Calculated properties

According to HSE06+D3(BJ), a sheet of ZrSnS2Se2 in Pmn21 (3 layers) has a calculated direct gap E_g,dir of 1.469 eV.

At the DFT-HSE06 level, a (11-20)-oriented film of BiO3Sr (about 12 Å thick, orientation given in the ordered crystal's axes, with selenium in place of the outermost oxygen) shows a calculated direct gap E_g,dir of 1.649 eV.

According to HISS, Sb2Se3 in P21/m has a calculated direct gap E_g,dir of 0.803 eV. Measurements on Sb2Se3 (orthorhombic, Pnma) find a smallest direct gap of 1.17 eV (298 K).

According to DFT-HSE06, the (001) surface of Cu4ZrS4 in I-42m (10.7 Å film) has a calculated direct gap E_g,dir of 2.534 eV.

According to PBEsol+D3(BJ), Bi3InSe6 in Cmc21 has a calculated direct gap E_g,dir of 0.794 eV.

According to DFT-PBEsol, chalcopyrite Sb2SiZn has a calculated direct gap E_g,dir of 0.575 eV.

At the DFT-HSE06 level, the (11-20) surface of InAl3P2As2 in R3m (6.0 Å film) shows a calculated direct gap E_g,dir of 1.141 eV.

At the DFT-r2SCAN level, the (010) surface plane of Al2NP in Cm (slab thickness = 3.5 Å) shows a calculated direct gap E_g,dir of 3.309 eV.